Calculated properties

zinc–hafnium neutral-atom pair in isolation, lowest unrestricted SCF solution located by scalar-relativistic r²SCAN => number of spin-up minus spin-down electrons with the atoms 0.9 Å apart 4, number of spin-up minus spin-down electrons with the atoms 1 Å apart 4, number of spin-up minus spin-down electrons with the atoms 1.1 Å apart 4, number of spin-up minus spin-down electrons with the atoms 1.2 Å apart 4, number of spin-up minus spin-down electrons with the atoms 1.3 Å apart 4, number of spin-up minus spin-down electrons with the atoms 1.4 Å apart 4
F-substituted α-MoO3(010) (initially bare, 0.8 O replaced per nm², 2 F per replaced O), cell area 1.29 nm² by HSE06//r²SCAN+rVV10 (remark: the slab may be too thin) => vacuum level shift relative to the unmodified surface, referenced to the electrostatic potential deep in the slab -0.05 eV
Cl at the Σ3 (112)[1-10] symmetric tilt grain boundary in fcc Cu, one solute atom per 0.63 nm² by DFT-PBEsol (remark: the same calculation in r2SCAN missed its lab check) => segregation energy at the most stable site, relative to a substitutional site in bulk Cu (negative = favorable segregation) -0.52 eV
OH⁻ formation from SiCl(OH)2 by gas-phase DEA with loss of neutral SiCl(OH) by r²SCAN-D4//ωB97X-D3(BJ) (remark: not checked against measurements) => thermochemical threshold at 0 K 2.03 eV
amorphous InGaZnO4, In atom (bonded to 5 O; to 6 O without the defect; 2.41 Å from the defect) at an O vacancy holding one H (charge +1; as H on metal; the missing O was bonded to 2 In and 2 Zn; nearest metals Zn at 1.9 Å, In at 2.0 Å, In at 2.4 Å, Zn at 2.5 Å and Zn at 3.8 Å) by LAK on r²SCAN geometries (remark: such values missed their lab check, which had only other elements; a learned potential made the glass; the sign means little, as η is near 1) => QCC C_Q for In-115 -239 MHz
a free-standing (011) film of 8 cation layers cut from polar orthorhombic (Pca21) HfO2, polar axis c, at -1.5% biaxial strain, bare, faces named by its polarization as cut by r²SCAN on r²SCAN+rVV10 geometries (remark: not checked against measurements) => energy of the bulk counterpart under the same strain above the strain-free bulk P21/c phase 87.2 meV per cation
non-crystalline SiO2 with an areal fluorine density of 4.1 atoms nm⁻², reaction SiMe3(NMe2) → SiMe3* + NMe2* (opening one of the surface's Si-O bonds; SiMe3(NMe2) = (dimethylamino)trimethylsilane), supercell area of 1.45 nm² by r²SCAN+rVV10 (remark: not checked against measurements; one patch of a glass that a learned potential made; the slab has a lower form) => energy of the adsorbed products relative to the separated reactants, with surface annealing -1.21 eV
hydroxylated α-Al2O3(0001) with 15.3 bridging OH/nm², reaction O-H* + BCl3 → O-BCl2* + HCl (first ligand exchange), surface supercell of 1.37 nm² by rev-vdW-DF2//r²SCAN+rVV10 (remark: not checked against measurements; other bonds change too) => E_rxn (separated products vs. separated reactants) -0.69 eV, pre-desorption reaction energy, from separated reactants to adsorbed products -1.33 eV, ΔE_des of the gaseous product 0.64 eV
reaction SiN(CH3)2* → N(CH3)2* + Si* on Si-terminated TiSi(210) (axes b < c < a) by harmonic transition-state theory on RPBE//rev-vdW-DF2 => log₁₀ of the forward rate constant kf (s⁻¹) at 200 °C 5.6, log₁₀ of the forward rate constant kf (s⁻¹) at 300 °C 7.0, log₁₀ of the forward rate constant kf (s⁻¹) at 400 °C 8.0, log10 of the backward rate constant in site⁻¹ s⁻¹ at 300 °C and unit coverages 9.1
rutile-structured TiO2 with 2 aluminum substituted for titanium and 1 missing oxygen atom per 16 formula units, lowest-energy configuration found, (101) film strained 50% of the way to the SnO2 lattice, space group P1, ideal rutile axes by PBEsol on r²SCAN+rVV10 geometries (remark: this method missed its lab check; the rutile cell can't hold a distortion that may lower it; for one orientation of the dopants) => electronic dielectric constant along a 5.98, high-frequency relative permittivity ε∞ in the b direction 5.99, ε∞ along c 7.47
non-polar Pbcn phase of HfO2 with 12.5% of the cations replaced by Sc and 12.5% by Ta, fully relaxed, single Hf24Sc4Ta4O64 SQS by DFT (LDA) (remark: not checked against measurements) => shortest lattice parameter of the pseudocubic cell 4.844 Å, intermediate pseudo-cubic cell parameter 5.135 Å, longest cell edge in the pseudocubic setting 5.645 Å
B-doped Si3Ge (P-4m2, 1.5×10²¹ cm⁻³, 12.5% of Ge sites substituted), neutral dopants arranged periodically in an ordered alloy, fixed undoped r2SCAN cell, without spin-orbit interaction by LAK on r²SCAN geometries (remark: not checked against measurements) => Fermi level depth below the valence band maximum (undoped host, rigid-band approximation, same hole concentration) 0.422 eV, D(EF) for rigid bands of the pure host at matched hole density 6e+21 per eV per cm³